Simulation summary

According to r2SCAN+U, orthorhombic Ti3AlO8 (Pmmn, #59) has a bulk modulus of 187 GPa. At the r²SCAN level, Zr25Pd3Ge12 (I4/mcm) shows a bulk modulus of 125 GPa. According to r2SCAN+U, Mg5Mn2O8 (Immm) has a bulk modulus of 150 GPa. At the r²SCAN level, tetragonal Co4NbSb2Te2 (P4_2/m, #84) shows a bulk modulus of 69 GPa. At the r2SCAN+rVV10 level, rhombohedral Mo3TiCu2Se8 (R-3m, #166) shows a bulk modulus of 85 GPa. According to r2SCAN+U+rVV10, Fe2Cr4O15 (P1) has a bulk modulus of 23 GPa. At the r²SCAN level, monoclinic PbAl7Ga7CdAs16 (C2, #5) shows a bulk modulus of 70 GPa. According to r2SCAN+rVV10, tetragonal Rh2Na4As4H (P4/mnc, #128) has a bulk modulus of 78 GPa. At the r2SCAN+rVV10 level, tetragonal Mg25Cs2Te26 (P-4m2, #115) shows a bulk modulus of 36 GPa. According to r²SCAN, cubic Cd7Ag24O32 (I23, #197) has a bulk modulus of 136 GPa. According to r2SCAN+rVV10, monoclinic Ag4Ba2Se5 (C2/m, #12) has a bulk modulus of 48 GPa. According to r2SCAN+rVV10, monoclinic Li2VO4H (P2_1, #4) has a bulk modulus of 57 GPa. According to r²SCAN, AlB2-type NbB2 has a bulk modulus of 297 GPa. According to r²SCAN, NaMn3Ti2Ta2O12 (P-1) has a bulk modulus of 201 GPa. According to r²SCAN, rhombohedral Th2N (R-3m, #166) has a bulk modulus of 70 GPa. According to r2SCAN+rVV10, monoclinic ZrHfScLiS6 (C2, #5) has a bulk modulus of 43 GPa. At the r2SCAN+rVV10 level, tetragonal CuTe (P4/nmm, #129) shows a bulk modulus of 34 GPa. At the r2SCAN+rVV10 level, rhombohedral HfY6N6F2 (R-3m, #166) shows a bulk modulus of 143 GPa. At the r²SCAN level, tetragonal AlZnSrLiO4 (I-4, #82) shows a bulk modulus of 99 GPa. At the r2SCAN+U level, orthorhombic FeBiO4 (Pnc2, #30) shows a bulk modulus of 164 GPa. According to r²SCAN, hexagonal Zn5Sr (P6/mmm, #191) has a bulk modulus of 65 GPa. At the r2SCAN+rVV10 level, BaMg2Sb2 (P-3m1) shows a bulk modulus of 41 GPa. At the r²SCAN level, Ti4V2Ga2Ge4C3 (Cmc21) shows a bulk modulus of 150 GPa. According to r²SCAN, orthorhombic AgSr2O3 (Immm, #71) has a bulk modulus of 98 GPa. According to r²SCAN, Ag3TaS4 (I-42m) has a bulk modulus of 55 GPa. According to PBEsol, trigonal Bi18In4BeZr30N (P31m, #157) has a bulk modulus of 104 GPa. At the r²SCAN level, rhombohedral Ir5Y2B2 (R-3m, #166) shows a bulk modulus of 231 GPa. At the r²SCAN level, LaRuOsSi2 (Cmme) shows a bulk modulus of 133 GPa. According to r²SCAN, orthorhombic CoFe2NbTiSi (Cmc2_1, #36) has a bulk modulus of 182 GPa. According to r2SCAN+rVV10, triclinic WAlCsSi2N5 (P1, #1) has a bulk modulus of 37 GPa. At the r²SCAN level, rhombohedral Sc6TeO12 (R-3, #148) shows a bulk modulus of 178 GPa. At the r²SCAN level, orthorhombic Ta2LuC3 (Immm, #71) shows a bulk modulus of 269 GPa.